Within r2SCAN, a regular Zn-O bond near the interface of amorphous HfO2 on amorphous InGaZn4O7 (1.9 Å into the amorphous InGaZn4O7 from interface 2, total charge 0, reaction: Zn-O + H2O → Zn-OH + H-O) (remark: one path at one site in one model; the top is that of the reactants' approach, before the bond breaks; not checked against measurements) is found to have a TS energy referenced to the separated reactants, neutral site and gas-phase H<sub>2</sub>O of 0.27 eV.
Within r2SCAN, a normal Si-N bond in the near-interface region of Si<sub>3</sub>N<sub>4</sub> on the polar faces of Al<sub>0.25</sub>Ga<sub>0.75</sub>N (1.1 Å into the amorphous Si3N4 from interface 2, the N face, (000-1), of Al0.25Ga0.75N against Si3N4, total charge 0, reaction: Si-N + H2O → Si-OH + H-N) (remark: one path at one site in one model; the bonds that change differ from those named; an end point may not be fully relaxed; may include a change elsewhere in the stack; more than one step, with one saddle converged; not checked against measurements) is found to have a TS energy referenced to the separated reactants, neutral site and gas-phase H<sub>2</sub>O of 1.79 eV.